Simulation summary

[LDA] TiCoCuZn (space group F-43m, No. 216): density of states within about 0.2 eV of the Fermi level = 0.882 states/eV per atom, mean Fermi velocity = 2.828 10⁵ m/s, largest spin moment on one atom = 0.000 μB